Calculated properties

| Formula | Symmetry | System | Theory | Remark | Defect formation energy [eV] |
|---|---|---|---|---|---|
| GeSi7C4 | P3m1 | neutral Si vacancy (site 6 of 7), 36-atom cell, from the pure elements | rev-vdW-DF2 | doubtful | -1.98 |
| Na3ClI2 | P-3m1 | neutral sodium-site vacancy (V_Na) (next to 3 Cl and 3 I), pure-element reservoirs, 24-atom supercell | SevenNet-l3i5 (machine-learned potential) | - | 2.54 |
| Zn2SSe | P-4m2 | neutral selenium-on-sulfur antisite defect (Se_S), (001) biaxial strain ε = -0.8%, 32-atom cell, relative to the pure elements | LDA | doubtful: it includes the strain energy of another functional's geometry | 0.69 |
| Li6O2ClBr | P4/mmm | neutral oxygen-site vacancy (V_O), pure-element reservoirs, 30-atom supercell | AM05 | - | 6.76 |
| ThCr2Si2-type Ru2BaAs2 | - | neutral barium-site vacancy (V_Ba), pure-element reservoirs, 25-atom supercell | r2SCAN | doubtful: it includes the strain energy of another functional's geometry | 3.43 |
| Cu2YLaSb4 | P4mm | neutral boron interstitial (B_i), pure-element reservoirs, 32-atom supercell | PBE | doubtful: it includes the strain energy of another functional's geometry | 2.75 |
| BeBr2 | Ibam | neutral bromine-site vacancy (V_Br), beryllium-rich, 30 atoms/cell | r2SCAN+D3(BJ) | - | 2.05 |
| InBi2SbTe6 | - | neutral tellurium-site vacancy (V_Te) (next to 2 Bi and 1 In) in a sheet, pure-element reservoirs, 20-atom supercell | PBE | - | 1.14 |
| Al9PdCoEu | P-6m2 | neutral cobalt-on-aluminum antisite defect (Co_Al) (10-fold site), pure-element reservoirs, 24-atom supercell | PET-OMat-S (machine-learned potential) | - | 0.31 |
| AlGa5N6 | Cm | neutral copper interstitial (Cu_i), pure-element reservoirs, 36-atom supercell | PBE+D4 | doubtful: it includes the strain energy of another functional's geometry | 5.46 |
| Mg4CdS5 | Cm | neutral sulfur-site vacancy (V_S) (site 4 of 5), pure-element reservoirs, 30-atom supercell | LDA | doubtful: it includes the strain energy of another functional's geometry | 4.00 |
| SnSi3C4 | P3m1 | neutral silicon-on-carbon antisite defect (Si_C) (site 3 of 4), -1.5% biaxial epitaxial strain on (0001) (ordered-phase indexing), 32-atom simulation cell, elemental phases as reference | PBE+D3(BJ) | doubtful: it includes the strain energy of another functional's geometry | 3.94 |
| chalcopyrite BeSiN2 | - | neutral hydrogen interstitial (H_i), pure-element reservoirs, 32-atom supercell | PBEsol | - | 3.00 |
| AlCuTi | P3m1 | neutral titanium-site vacancy (V_Ti), pure-element reservoirs, 27-atom supercell | SevenNet-l3i5 (machine-learned potential) | - | 1.41 |
| SnPdZr | F-43m | neutral native palladium interstitial (Pd_i), pure-element reservoirs, 24-atom supercell | PBE | - | 0.10 |
| NiFeB2 | Amm2 | neutral boron-site vacancy (V_B) (site 1 of 2), pure-element reservoirs, 24-atom supercell | PBEsol | - | 1.04 |
| GaInTe2 | R-3m | neutral indium-site vacancy (V_In), pure-element reservoirs, 28-atom supercell | PBE+D3(BJ) | doubtful: it includes the strain energy of another functional's geometry | 0.18 |
| Ti3CN2 | P-3m1 | neutral Ti vacancy (next to 6 N), 24-atom cell, from the pure elements | PBE | - | 3.96 |
| Ge3Si3N8 | P-6 | neutral germanium-on-silicon antisite defect (Ge_Si), pure-element reservoirs, 28-atom supercell | PBE+D3(BJ) | doubtful: it includes the strain energy of another functional's geometry | 2.38 |
| SiO2 | I-4m2 | neutral O vacancy (site 2 of 3), 30-atom cell, O-rich | SevenNet-0+D3(BJ) (machine-learned potential) | - | 5.77 |
| PbTaS2 | P6_3/mmc | neutral sulfur-site vacancy (V_S), pure-element reservoirs, 32-atom supercell | PBE | doubtful: it includes the strain energy of another functional's geometry | 2.97 |
| NbTa2TiC4 | R3m | neutral titanium-site vacancy (V_Ti), pure-element reservoirs, 32-atom supercell | PET-MAD-S 1.6 (machine-learned potential) | - | 6.40 |
| chalcopyrite CdGeAs2 | - | neutral germanium-on-arsenic antisite defect (Ge_As), pure-element reservoirs, 32-atom supercell | PBE+D3(BJ) | doubtful: it includes the strain energy of another functional's geometry | 0.90 |
| MoHfCN | P3m1 | neutral hafnium-site vacancy (V_Hf), pure-element reservoirs, 36-atom supercell | PBE | doubtful: it includes the strain energy of another functional's geometry | 2.55 |
| NbMo3S8 | P-6m2 | neutral S vacancy (site 1 of 4), 36-atom cell, from the pure elements | PBE+D3(BJ) | - | 3.34 |
| SnGe3Si3 | Imm2 | neutral germanium-site vacancy (V_Ge) (site 3 of 6), pure-element reservoirs, 28-atom supercell | PBE | - | 2.73 |
| Mo2WTaP4 | Cm | neutral native phosphorus interstitial (P_i), pure-element reservoirs, 24-atom supercell | revTPSS | doubtful: it includes the strain energy of another functional's geometry | 4.06 |
| PtPdSi | Amm2 | neutral Pd-on-Si antisite (next to 4 Pd and 5 Pt), 36-atom cell, from the pure elements | r2SCAN+rVV10 | doubtful: it includes the strain energy of another functional's geometry | 2.68 |
| Al2GaScO6 | R3 | neutral aluminum-on-gallium antisite defect (Al_Ga), pure-element reservoirs, 40-atom supercell | PBEsol | - | -2.81 |
| Ge3Si | P3m1 | neutral silicon-on-germanium antisite defect (Si_Ge) (site 6 of 6), silicon-rich, 32 atoms/cell | PBEsol | - | 0.08 |
| In2AlSb3 | P3m1 | neutral Sb vacancy (next to 3 Al and 1 In), 24-atom cell, from the pure elements | PBE+D3(BJ) | doubtful | 2.82 |
| Al2GaInSb4 | Pmm2 | neutral antimony-site vacancy (V_Sb) (next to 2 Al and 2 In), pure-element reservoirs, 32-atom supercell | PBE+D3 | - | 2.60 |